low-density amorphous InGaZnO4 (5.53 g/cm³), Ga atom (neighbours O at 1.84, 1.86, 1.90 and 1.92 Å; nearest metal In at 3.04 Å; 5.0 Å from the defect) at an O vacancy (charge +1; the missing O was bonded to 1 In, 1 Ga and 1 Zn; nearest metals In at 2.3 Å, Zn at 2.3 Å, Ga at 2.6 Å, Zn at 3.2 Å and Zn at 3.4 Å) / HSE06 on r²SCAN geometries (remark: not checked against measurements; a learned potential made the glass; it may ionize in a larger cell; this method's Ga and In couplings were 30 to 70% too small in two measured radicals; the isotropic part lacks core polarization) / isotropic ⁶⁹Ga hyperfine coupling 71.1 MHz / principal ⁶⁹Ga hyperfine value (smallest in size) 69.2 MHz / principal ⁶⁹Ga hyperfine value (middle in size) 69.5 MHz / principal ⁶⁹Ga hyperfine value (largest in size) 74.5 MHz
indium gallium oxide (amorphous, 1 In per 5 Ga), Ga atom (neighbours O at 1.82, 1.84, 1.85 and 1.85 Å; nearest metal Ga at 3.01 Å; 4.63 Å from the defect) at an O vacancy (charge +1; the missing O was bonded to 1 In and 2 Ga; nearest metals Ga at 1.9 Å, In at 2.2 Å, Ga at 2.4 Å, Ga at 3.4 Å and Ga at 3.7 Å) / HSE06 on r²SCAN geometries (remark: not checked against measurements; a learned potential made the glass; this method's Ga and In couplings were 30 to 70% too small in two measured radicals; the isotropic part lacks core polarization; this form is never the stable one in HSE06) / isotropic ⁶⁹Ga hyperfine coupling 50.9 MHz / principal ⁶⁹Ga hyperfine value (smallest in size) 49.1 MHz / principal ⁶⁹Ga hyperfine value (middle in size) 49.4 MHz / principal ⁶⁹Ga hyperfine value (largest in size) 54.1 MHz